Calculated properties

YAuSi [P-62m], (10-10) face, 12.0 Å slab / HSE12 / workfunction 2.8 eV
TaNi2Ga [Fm-3m], (110) face, 10.4 Å slab / SCAN+rVV10 / workfunction 4.6 eV
Pt4S3Se5, N substituting for Se (site 4 of 5) in a sheet, 10% N / HSE06 (remark: doubtful) / workfunction 5.4 eV
AgCuNiSn [P21/m], (010) face, 6.5 Å slab / r2SCAN / workfunction 4.6 eV
UAuSn [P63/mmc], (11-20) face, 5.0 Å slab / PBEsol+SOC / workfunction 4.1 eV
AgGeSeS2 [C2/m], freestanding sheet, 2-layer / r2SCAN+D3(BJ) / workfunction 5.7 eV
LaHfRh2 [P4/mmm], (110) face, 9.2 Å slab / HSE06 / workfunction 3.2 eV
WTiC2 [P31m], (10-10) surface, 14.8 Å film / HSE06 / workfunction 5.0 eV
HfTaW2Si2 [Fmm2], (110) face, 8.7 Å slab / OFR2 / workfunction 4.0 eV
MgLaNi2P2 [P-3m1], (11-20) surface, 7.9 Å film / HSE06 / workfunction 3.6 eV
AgP2F12, As dopant on a P site (AsP) in a sheet, substituted fraction x = 1/6 / PBEsol / workfunction 9.3 eV
PdZrWSe6, As dopant on a Se site (AsSe) (site 4 of 6) in a sheet, substituted fraction x = 1/18 / r2SCAN (remark: doubtful) / workfunction 5.4 eV